First-principles data

BHCl2 adsorbed on Ru(0001)
functional: RPBE//rev-vdW-DF2
remark: the same calculation in rev-vdW-DF2 missed its lab check on binding energies
harmonic free energy of adsorption at 10 Pa (200 °C): 0.21 eV
harmonic free energy of adsorption at 10 Pa (300 °C): 0.47 eV
harmonic free energy of adsorption at 10 Pa (400 °C): 0.73 eV

β-Si3N4 [P63/m], Ga on Si's site, net spin 1 μB at charge 0 and 0 μB at charge -1
functional: DD-r2SCAN
remark: such values missed their lab check
vertical emission energy if radiative (electron capture at charge 0): 4.76 eV
vertical photoionization energy (hole release from charge 0): 2.19 eV

a-InGaZnO₄ at a low density of 5.24 g/cm³, O atom (of a hydroxyl; neighbours Zn at 1.97 Å (which has 4 O), In at 2.12 Å (4 O), In at 2.49 Å (6 O); H at 0.975 Å; 0.97 Å from the defect) at interstitial H (charge +1; as a hydroxyl; nearest metals Zn at 2.4 Å, In at 2.6 Å, In at 2.9 Å, In at 3.1 Å and Ga at 3.2 Å)
functional: r2SCAN
remark: not checked against measurements; a learned potential made the glass; without the cell's charged background, about 0.2 eV higher per unit of positive charge; with the core hole its sign may differ
initial-state O 1s binding-energy shift (relative to its element's mean in the defect-free film): 1.38 eV
initial-state O 1s binding-energy shift (relative to the same atom without the defect): 1.99 eV

uncovered (111) face of aluminum, Cl atom (bonded to Al of the surface; Cl-surface Al 2.09 Å) of the adsorbed product of the step MoO2Cl* → MoO2* + Cl* (earlier: MoO2Cl2 dissociates at its bond to Cl), coverage 0.91 per nm²
functional: PBEsol ΔSCF on r2SCAN+rVV10 geometries
remark: not checked against measurements; the product may have lower forms
core-level Cl 2p3/2 binding-energy shift (relative to Cl bonded to Mo in gaseous MoO2Cl2, after adding the adsorbate-free surface's work function): -3.22 eV

metal-insulator-metal stack (amorphous Ta₂O₅, TiN(001) electrodes, O excess of 5.2 atoms/nm²), N atom (bonded to 5 Ti at 2.11 to 2.16 Å; in the electrode's outer plane) in a stack
functional: r2SCAN ΔSCF
remark: atoms' shifts narrowly missed their lab check; one small model of the interface
core-level N 1s binding energy (from the Fermi level, calibrated to one measured line): 396.41 eV
core-level N 1s binding-energy shift (relative to the mean line inside the electrode): -0.85 eV

gas-phase reaction GeH3(OMe) → GeH2(OMe) + H
functional: ωB97M(2)//PBE0-D3(BJ)
bond dissociation enthalpy at 298 K: 349.0 kJ/mol

clean (110) facet of W, reaction Mo(NMe2)4 → C8H23MoN4* + H* (by C-H scission; Mo(NMe2)4 = tetrakis(dimethylamido)molybdenum) at a full inhibitor layer of acetic acid (bound by AcOH → C2H3O2* + ½ H2; 7.4 per nm²), less one molecule per cell,, 1.48 nm² cell, gas at 10 Pa
functional: transition-state theory on rev-vdW-DF2//r2SCAN+rVV10
remark: not checked against measurements; a product has no bond to the surface, and might desorb; an unconfirmed saddle; the inhibitors move aside, over an unknown barrier; with estimated vibrations
log10 of the reverse rate constant in s⁻¹ (250 °C): -1.7

perovskite-type BaTiO₃, (110) film clamped to the lattice of SrRuO3, space group Amm2, pseudocubic axes a ≤ b
functional: PBEsol on r2SCAN+rVV10 geometries
remark: not checked against measurements
mean Born effective charge of Ba along a: 2.82 e
mean Born effective charge of Ba along b: 2.82 e
mean Born effective charge of Ba along c: 2.77 e
mean Born effective charge of Ti along a: 6.21 e
mean Born effective charge of Ti along b: 6.21 e
mean Born effective charge of Ti along c: 7.04 e